Computed values

clean α-Al₂O₃(0001), ligand transfer O* + NbCl5 → O-NbCl4* + Cl*, which hands Cl to a top Al atom (originally bonded to 3 O), 1.37 nm² surface cell by rev-vdW-DF2//r2SCAN+rVV10 (remark: not checked against measurements; a higher saddle may lie on the way) => activation energy from the adsorbed state 0.07 eV, transition-state energy vs. reactants at infinite separation -2.65 eV, reverse reaction barrier 0.58 eV, maximum energy climb along the reaction path, from any state to a later one 0.07 eV
substitutional Ti on the Se site in freestanding 2H-WSe₂ monolayer by HSE06 (remark: such values missed their lab check) => trap level E_t − E_v (+/0) 0.22 eV, trap depth E_c − E_t (+/0) 1.85 eV, ε(+1/0) − E_vac -5.25 eV